Q: What does r²SCAN+rVV10 give for a free-standing (011) slab of polar orthorhombic (Pca21) Hf0.5Zr0.5O2 with 8 cation layers (c as the polar axis, Hf layers alternating with Zr layers, each surface carrying 1 adsorbed NH3 per 37 Å²) (remark: not checked against measurements; it may have no barrier to the lower form; only metastable)?
A: The eff. coordination no., cation layer 7 from the positive-polarization side is 6.3 and the eff. coordination no., cation layer 8 from the positive-polarization side is 5.8.

Q: What does ωB97M-V/SMD//B3LYP-D4 give for the third intermediate in the aqueous cleavage of the Si-Si bond of SiH3-SiH3 (a cluster model of silicon) by F⁻ with NH4⁺ (3 further explicit waters, etchant at 1 mol/L, its parts already together, associative path; at this point: with the bond broken and a new group on the center)?
A: The charge of the central Si in Knizia's intrinsic atomic orbital scheme is 1.06 e and the net atomic charge of the leaving Si from IAO population analysis is -0.29 e.

Task: estimate the DFT-r2SCAN result for a Zn atom (bonded to 4 O; 3.72 Å from the defect) at an O vacancy holding two H (charge 0; as two H on metals; the missing O was bonded to 2 In and 1 Zn; nearest metals In at 2.1 Å, In at 2.5 Å, Zn at 2.5 Å, Zn at 2.6 Å and Zn at 3.7 Å) in InGaZnO4 in a low-density amorphous state at 4.75 g/cm³ (remark: such values missed their lab check; a learned potential made the glass).
Answer: ⁶⁷Zn quadrupole coupling constant (C_Q) -16.4 MHz and quadrupole asymmetry parameter η 0.21

Task: estimate the CCSD(T)//ωB97X-D3(BJ) result for the gas-phase dissociation ZnH(SiMe3) → Zn(SiMe3) + H (remark: not checked against measurements).
Answer: ΔE_diss(0 K) 3.21 eV